Calculated properties

Q: What does PBEsol ΔSCF on r²SCAN+rVV10 geometries give for a C atom (bonded to 3 H and C) of intact adsorbed acetic acid on amorphous HfO2 bearing 6.7 fluorine atoms per square nanometer (coverage 0.84 × 10¹⁴ cm⁻²) (remark: its lab check passed, but had no case like this; one small patch, and a learned potential made the glass; the surface is metastable, as it has a lower form; at best metastable, as a reacted form is lower; a bond of the surface opens)?
A: The E_B(C 1s) (adsorbate-free surface E_vac = 0, calibrated to one experimental line) is 291.51 eV.